{"formula": "amorphous indium zinc oxide with an atomic In:Zn ratio of 1:2", "case": "In atom (neighbours O at 2.00, 2.03, 2.08 and 2.19 Å; nearest metal Zn at 2.82 Å; 2.39 Å from the defect) at an O vacancy (charge +2; the missing O was bonded to 4 In; nearest metals In at 2.4 Å, In at 2.4 Å, In at 2.5 Å, In at 2.7 Å and Zn at 3.0 Å)", "xc": "HSE06 ΔSCF on r2SCAN geometries", "remark": "not checked against measurements; a learned potential made the glass; the structure isn't a minimum in HSE06; without the cell's charged background, about 0.2 eV higher per unit of positive charge", "In 3d chemical shift in binding energy, referenced to the average of all In sites in the defect-free film [eV]": 0.61}
{"formula": "amorphous In2O3", "case": "In atom (neighbours O at 2.04, 2.06, 2.12, 2.19 and 2.43 Å; nearest metal In at 3.13 Å; 2.64 Å from the defect) at an O vacancy (charge +2; the missing O was bonded to 4 In; nearest metals In at 2.5 Å, In at 2.6 Å, In at 2.6 Å, In at 2.8 Å and In at 3.3 Å)", "xc": "LAK ΔSCF on r2SCAN geometries", "remark": "not checked against measurements; a learned potential made the glass; without the cell's charged background, about 0.2 eV higher per unit of positive charge", "In 3d chemical shift in binding energy, referenced to the average of all In sites in the defect-free film [eV]": 0.47}